{"compound": "CrMn2Ni", "space_group": "No. 225", "method": "WC", "remark": "doubtful", "D(E) averaged from about 0.2 eV below to about 0.2 eV above EF [states/eV per atom]": 1.084, "average vF [10⁵ m/s]": 2.757, "spin polarization around the Fermi energy [%]": -17.65, "maximum site-projected spin moment [μB]": 3.364}
{"compound": "Cu3Ag", "space_group": "No. 187", "method": "r2SCAN", "D(E) averaged from about 0.2 eV below to about 0.2 eV above EF [states/eV per atom]": 0.300, "average vF [10⁵ m/s]": 10.96, "orientationally averaged unscreened plasma frequency [eV]": 8.717, "unscreened plasma energy in the basal plane [eV]": 8.794, "Drude plasma frequency for light polarized along c [eV]": 8.560, "direction-averaged resistivity scaling figure of merit (ρ0λ) [10⁻¹⁶ Ω m²]": 7.395}
{"compound": "Mo2Cr3Fe", "space_group": "No. 166", "system": "ε_[11-20] = +1.5%, uniaxial", "method": "PBEsol", "D(E) averaged from about 0.2 eV below to about 0.2 eV above EF [states/eV per atom]": 1.490, "E(ε) − E(0) [meV per atom]": 2.541, "applied uniaxial stress (σ > 0 for tension) [GPa]": 4.120}
{"compound": "Ca3Cd2As4", "space_group": "C2/m", "system": "on the lattice of Ca3Cd2P4", "method": "r2SCAN+SOC", "D(E) averaged from about 0.2 eV below to about 0.2 eV above EF [states/eV per atom]": 0.102}
{"compound": "ScInSnAl", "space_group": "Pmmm", "method": "HSE06", "D(E) averaged from about 0.2 eV below to about 0.2 eV above EF [states/eV per atom]": 0.390, "polycrystalline shear modulus in the Voigt-Reuss-Hill approximation [GPa]": 26.00, "Young's modulus (Voigt–Reuss–Hill average) [GPa]": 69.42, "Poisson's ratio (Voigt–Reuss–Hill average)": 0.335, "longitudinal sound speed in the polycrystalline material [km s⁻¹]": 4.209, "transverse acoustic velocity vT in polycrystalline form [km s⁻¹]": 2.095}
{"compound": "1T-SiTe2", "method": "r2SCAN+SOC", "remark": "doubtful", "D(E) averaged from about 0.2 eV below to about 0.2 eV above EF [states/eV per atom]": 0.378, "average vF [10⁵ m/s]": 4.743}
{"compound": "Mg2Y2LuIn", "space_group": "No. 164", "system": "biaxially strained by -1.5% in the (0001) plane", "method": "HSE06", "D(E) averaged from about 0.2 eV below to about 0.2 eV above EF [states/eV per atom]": 0.555, "E(ε) − E(0) [meV per atom]": 5.280, "mean in-plane stress σ∥ (positive = tensile) [GPa]": -2.224}
{"compound": "Hf2BC", "space_group": "Amm2", "method": "LDA", "D(E) averaged from about 0.2 eV below to about 0.2 eV above EF [states/eV per atom]": 0.337, "average vF [10⁵ m/s]": 4.982}
{"compound": "PdPtSn4", "space_group": "No. 123", "method": "HSE06", "D(E) averaged from about 0.2 eV below to about 0.2 eV above EF [states/eV per atom]": 0.247, "polycrystalline shear modulus in the Voigt-Reuss-Hill approximation [GPa]": 29.53, "Young's modulus (Voigt–Reuss–Hill average) [GPa]": 80.72, "C11 [GPa]": 142.1, "C12 [GPa]": 83.81, "C13 [GPa]": 77.40}
{"compound": "Y2Ni2Te", "space_group": "No. 187", "system": "(0001) biaxial strain, ε∥ = +2%, ε⊥ = 0", "method": "PBEsol", "D(E) averaged from about 0.2 eV below to about 0.2 eV above EF [states/eV per atom]": 1.202, "E(ε) − E(0) [meV per atom]": 9.329, "mean in-plane stress σ∥ (positive = tensile) [GPa]": 3.427}
{"compound": "Pb3Se4", "space_group": "C2/m", "method": "r2SCAN", "D(E) averaged from about 0.2 eV below to about 0.2 eV above EF [states/eV per atom]": 0.512}
{"compound": "Sr2AgCd", "space_group": "No. 38", "system": "at the lattice parameters of Sr2AgZn", "method": "HSE06", "D(E) averaged from about 0.2 eV below to about 0.2 eV above EF [states/eV per atom]": 0.612, "average vF [10⁵ m/s]": 4.981}
{"compound": "Ba3AlO", "space_group": "Pm-3m", "method": "r2SCAN", "D(E) averaged from about 0.2 eV below to about 0.2 eV above EF [states/eV per atom]": 0.956}
{"compound": "MnAgZnIn", "space_group": "No. 99", "method": "r2SCAN+SOC", "remark": "doubtful", "D(E) averaged from about 0.2 eV below to about 0.2 eV above EF [states/eV per atom]": 0.374}
{"compound": "SnCSi", "space_group": "No. 44", "system": "biaxially strained by -1.2% in the (001) plane", "method": "r2SCAN+SOC", "D(E) averaged from about 0.2 eV below to about 0.2 eV above EF [states/eV per atom]": 0.191, "E(ε) − E(0) [meV per atom]": 2.786, "mean in-plane stress σ∥ (positive = tensile) [GPa]": -2.242}
{"compound": "Ba2Cu3S5", "space_group": "No. 65", "method": "HSE06", "D(E) averaged from about 0.2 eV below to about 0.2 eV above EF [states/eV per atom]": 0.233}
{"compound": "LaCu2Ga3", "space_group": "No. 191", "method": "HSEsol", "D(E) averaged from about 0.2 eV below to about 0.2 eV above EF [states/eV per atom]": 0.243}
{"compound": "Li4CuSi", "space_group": "No. 123", "system": "at the lattice parameters of Au4CuSi", "method": "r2SCAN", "D(E) averaged from about 0.2 eV below to about 0.2 eV above EF [states/eV per atom]": 0.362, "orientationally averaged unscreened plasma frequency [eV]": 3.578, "unscreened plasma energy in the basal plane [eV]": 4.036, "Drude plasma frequency for light polarized along c [eV]": 2.412, "direction-averaged resistivity scaling figure of merit (ρ0λ) [10⁻¹⁶ Ω m²]": 20.05, "basal-plane ρλ [10⁻¹⁶ Ω m²]": 16.35}
{"compound": "TaCuIrAl", "space_group": "No. 47", "method": "r2SCAN", "D(E) averaged from about 0.2 eV below to about 0.2 eV above EF [states/eV per atom]": 0.483, "average vF [10⁵ m/s]": 5.680}
{"compound": "Zr2HgN", "space_group": "No. 63", "system": "at the lattice parameters of Zr2ZnN", "method": "r2SCAN", "D(E) averaged from about 0.2 eV below to about 0.2 eV above EF [states/eV per atom]": 0.426}
{"compound": "ordered Hf0.5Ti0.5Zn2", "space_group": "No. 47", "method": "SOGGA", "D(E) averaged from about 0.2 eV below to about 0.2 eV above EF [states/eV per atom]": 0.816}
{"compound": "Ag2Au", "space_group": "I4/mmm", "system": "+3% biaxial strain in the (001) plane", "method": "PBEsol", "D(E) averaged from about 0.2 eV below to about 0.2 eV above EF [states/eV per atom]": 0.268, "average vF [10⁵ m/s]": 12.04, "mean in-plane stress σ∥ (positive = tensile) [GPa]": 1.780}
{"compound": "CaFe2Al3", "space_group": "No. 123", "system": "at the lattice parameters of CaRu2Al3", "method": "HSE06", "D(E) averaged from about 0.2 eV below to about 0.2 eV above EF [states/eV per atom]": 0.241, "spin polarization around the Fermi energy [%]": -9.28, "maximum site-projected spin moment [μB]": 2.763}
{"compound": "AgInSe2", "space_group": "No. 166", "system": "(11-20) biaxial strain, ε∥ = +1.5%, ε⊥ = 0", "method": "PBEsol", "D(E) averaged from about 0.2 eV below to about 0.2 eV above EF [states/eV per atom]": 0.383, "average vF [10⁵ m/s]": 4.462, "E(ε) − E(0) [meV per atom]": 4.745, "mean in-plane stress σ∥ (positive = tensile) [GPa]": 2.237}
{"compound": "YPtAs", "space_group": "No. 186", "method": "HSE06", "D(E) averaged from about 0.2 eV below to about 0.2 eV above EF [states/eV per atom]": 0.173}
{"compound": "RhGeO4", "space_group": "Cmmm", "system": "+2% uniaxial strain along [010]", "method": "LDA", "D(E) averaged from about 0.2 eV below to about 0.2 eV above EF [states/eV per atom]": 0.503, "E(ε) − E(0) [meV per atom]": 6.580, "applied uniaxial stress (σ > 0 for tension) [GPa]": 10.36}
{"compound": "HfRhPdCu", "space_group": "No. 47", "method": "SCAN+rVV10", "D(E) averaged from about 0.2 eV below to about 0.2 eV above EF [states/eV per atom]": 0.180, "average vF [10⁵ m/s]": 3.961}
{"compound": "HfNb5", "space_group": "Cmmm", "method": "HSE06", "D(E) averaged from about 0.2 eV below to about 0.2 eV above EF [states/eV per atom]": 1.206, "polycrystalline shear modulus in the Voigt-Reuss-Hill approximation [GPa]": 27.59, "Young's modulus (Voigt–Reuss–Hill average) [GPa]": 78.25, "Poisson's ratio (Voigt–Reuss–Hill average)": 0.418, "longitudinal sound speed in the polycrystalline material [km s⁻¹]": 4.516, "transverse acoustic velocity vT in polycrystalline form [km s⁻¹]": 1.697}
{"compound": "V8Rh", "space_group": "I4/mmm", "method": "HSE06", "D(E) averaged from about 0.2 eV below to about 0.2 eV above EF [states/eV per atom]": 0.815}
{"compound": "LuIr2Al3", "space_group": "No. 191", "method": "LAK", "D(E) averaged from about 0.2 eV below to about 0.2 eV above EF [states/eV per atom]": 0.518}
{"compound": "TaS2", "space_group": "No. 166", "system": "shear strain of +2.25% between the [11-20] and [1-100] directions", "method": "LDA", "D(E) averaged from about 0.2 eV below to about 0.2 eV above EF [states/eV per atom]": 0.527, "average vF [10⁵ m/s]": 5.082}
{"compound": "CaHfNbIr2", "space_group": "I-4m2", "method": "r2SCAN", "D(E) averaged from about 0.2 eV below to about 0.2 eV above EF [states/eV per atom]": 0.535, "orientationally averaged unscreened plasma frequency [eV]": 3.408, "unscreened plasma energy in the basal plane [eV]": 3.303, "Drude plasma frequency for light polarized along c [eV]": 3.610, "direction-averaged resistivity scaling figure of merit (ρ0λ) [10⁻¹⁶ Ω m²]": 19.04, "basal-plane ρλ [10⁻¹⁶ Ω m²]": 21.05}